{"compound": "BaMg2P2", "space_group": "I4/mmm", "system": "Se-for-P substitution, 1 of 18 replaced", "method": "HSE", "remark": "doubtful: it includes the strain energy of another functional's geometry", "substitutional energy [eV]": -0.46}